Compound & Symmetry & Case & Functional & Result \\
\hline
intermetallic BaPdLiGa & R3m, no. 160 & - & HSE06 & near-Fermi-level density of states (DOS, window half-width ≈ 0.2 eV) 0.657 states/eV per atom; ⟨v$_{F}$⟩ 3.863 10⁵ m/s; Hill-averaged shear modulus G$_{H}$ 12.77 GPa; E$_{Hill}$ 34.60 GPa; single-crystal elastic constant C11 77.94 GPa; single-crystal elastic constant C12 44.35 GPa \\
iron indium boride (Fe$_{2}$InB$_{2}$) & Cmmm, no. 65 & constrained to the Fe$_{2}$AlB$_{2}$ lattice & rMS-RPBEl & near-Fermi-level density of states (DOS, window half-width ≈ 0.2 eV) 0.293 states/eV per atom; spin polarisation of the electronic states near the Fermi level -1.83 %; largest local spin magnetic moment μ$_{spin}$ 1.407 μ_B \\
intermetallic CrPd$_{3}$ & Pm-3m, no. 221 & constrained to the CrRh$_{3}$ lattice & PBEsol & near-Fermi-level density of states (DOS, window half-width ≈ 0.2 eV) 1.123 states/eV per atom; ⟨v$_{F}$⟩ 2.711 10⁵ m/s; spin polarisation of the electronic states near the Fermi level 62.53 %; largest local spin magnetic moment μ$_{spin}$ 2.469 μ_B \\
intermetallic ScZr$_{4}$Cu & P4/mmm, no. 123 & - & MS0 & near-Fermi-level density of states (DOS, window half-width ≈ 0.2 eV) 1.201 states/eV per atom \\